Ga₂In₂IrSr (Pmma)
functional: DFT-PBEsol
density of states within about 0.4 eV of the Fermi energy: 0.287 states/eV per atom
G_VRH: 44.14 GPa
polycrystalline Young's modulus (Hill): 110.8 GPa
Poisson's ratio (Voigt–Reuss–Hill average): 0.255
polycrystalline longitudinal sound velocity: 3.977 km s⁻¹
polycrystalline transverse sound velocity: 2.280 km s⁻¹